DFT results

When tetragonal Ru₃Nb₂Ti (P4/mmm) is calculated with MACE-MPA-0 (machine-learned potential), the incompressibility is 213 GPa.